| compound | space group | system | functional | calculated min. direct gap [eV] |
|---|---|---|---|---|
| ordered Sn$_{0.0625}$Si$_{0.4375}$Ge$_{0.5}$ | Cm, No. 8 | biaxially strained by +2.4% in the (100) plane, cell otherwise fixed | HSE06@PBE | 0.543 |
| ordered CdS$_{0.5}$Se$_{0.5}$ | P3m1, No. 156 | (0001) in-plane biaxial strain of -3.6% | PBE0 | 1.974 |